Calculated properties

orthorhombic Ag3Sn(100), 4.8 Å film; DFT-LDA; electron work function: 4.75 eV
vacancy-ordered double perovskite Rb2WCl6 [Fm-3m], (111) surface, 11.4 Å film; GGA-PBE; electron work function: 3.74 eV